Calculated properties

| Compound | Case | Functional | Remark | Work function Φ of the uncoated substrate [eV] |
|---|---|---|---|---|
| bare Ir(111) | ordered monolayer of the thiol C7H8S (R-SH → RS* + ½ H2, R = benzyl), 5.24 molecules per nm², 2 per cell | rev-vdW-DF2 | not checked against measurements | 5.78 |
| bare Al(111) | ordered monolayer of the phosphonic acid C7H9O3P (R-PO(OH)2 → RPO3H* + ½ H2, R = benzyl), 4.84 molecules per nm², 2 per cell | BEEF-vdW on rev-vdW-DF2 geometries | not checked against measurements | 4.27 |